According to BEEF-vdW, a sheet of W2S3Te (C2/m) (3 layers) (remark: doubtful) has an E_vac − E_CBM of 4.70 eV.
At the r2SCAN level, a (110)-oriented Y₈Ca surface (I4/mmm) (t_film = 22.6 Å) shows an average nearest-neighbor distance of 3.497 Å, a film thickness measured between the outermost atomic centers of 20.31 Å and a minimum interatomic distance of 3.405 Å.
In experiments on Ag3AsS3 (R3c), a = 10.77, c = 8.67 Å (proustite) and the density is 5.57 g/cm³ (proustite). According to r2SCAN, proustite silver thioarsenite has a unit cell dimension a of 10.71 Å, a unit cell dimension c of 9.160 Å, a crystal density of 5.415 g/cm3, an average nearest-neighbor distance of 2.349 Å and an average distance from As to its 3 nearest neighbors of 2.284 Å.
According to SevenNet-l3i5 (machine-learned potential), manganese replacing magnesium (Mn_Mg) in Y₃Mg₂Ca (P4/mmm) (1 out of 8) has a substitution energy of 0.73 eV.
At the r2SCAN level, a (101)-oriented Ga₆Sr surface (P4/nbm) (t_film = 11.9 Å) (remark: doubtful: the cells may differ in a second way, such as a distortion that only some of them made, so their differences needn't come from the stated change) shows an E_vac − E_F of 3.57 eV.
At the HISS level, Ga₅RhZr₃ (P-62m) shows an electronic DOS in a window of about ±0.2 eV centered on the Fermi energy of 0.271 states/eV per atom.
According to r2SCAN, SnCa₄P (P4/mmm) has a unit cell dimension a of 5.074 Å, a unit cell dimension c of 7.189 Å, a crystal density of 2.781 g/cm3, an average nearest-neighbor distance of 3.071 Å and a minimum interatomic distance of 3.051 Å.
According to r2SCAN, Ge substituting for As (site 1 of 2) in Y8SiAs4S3 (R-3m) (1 in 8) has a substitution energy of 1.52 eV.
According to r2SCAN+rVV10, a nanosheet of CrPS₃Te (C2/m) (layer number N = 1) has an average nearest-neighbor distance of 2.173 Å, a vertical height h between the lowest and highest atoms of 3.634 Å, a unit cell dimension a of 7.584 Å and a b of 11.77 Å.
At the SevenNet-l3i5 (machine-learned potential) level, a neutral vacant titanium site (Va_Ti) in GaCr₂Ti₂S₈ (Imm2) (26-atom host supercell, chemical potentials taken from the elemental phases) shows an E_f of 4.96 eV.
According to r2SCAN, silver replacing cadmium (Ag_Cd) (next to 1 S and 3 Te) in ordered Mg₀.₅Cd₀.₅S₀.₅Te₀.₅ (R3m) (1 out of 8) (remark: doubtful: the moment doesn't fit the electron count, so bands are partly filled on this k-mesh) has a calculated widest DOS gap near the Fermi level E_F of 0.668 eV and a calculated HOMO-LUMO gap of 0.000 eV.
According to PBEsol, Bi substituting for Ti in Ti6O (C2/m) (1 in 24) has an electronic DOS in a window of about ±0.4 eV centered on the Fermi energy of 0.968 states/eV per atom.